Computed values

monoclinic CdHg2Zn3Se6 (Cm)
functional: GGA-PBEsol
atomic volume: 25.4 A^3/atom

monoclinic PdCo3GeSi3 (Pm)
functional: GGA-PBE
DOS within ~0.2 eV of E_F: 0.345 states/eV per atom

trigonal InGaSeTe (P3m1)
functional: r²SCAN
calculated lowest direct band-gap energy E_dir: 0.398 eV

rhombohedral PbHgSeTe (R3m)
functional: GGA-PBEsol
remark: doubtful: it includes the strain energy of another functional's geometry
formation energy from the elements: -0.20 eV atom⁻¹